r2SCAN meta-GGA gives BeZnSi2As4 (space group I-4) a shear modulus of 56 GPa and a Young's modulus of 135 GPa.

r2SCAN+U predicts that VP2O7 (space group C2/c) has a shear modulus of 39 GPa and a Young's modulus of 84 GPa.

r2SCAN meta-GGA gives Rh3Ni2Ca (space group P6/mmm) a shear modulus of 77 GPa and a Young's modulus of 199 GPa.

r2SCAN+U predicts that Co2Ga4O9 (space group C2/m) has a shear modulus of 89 GPa.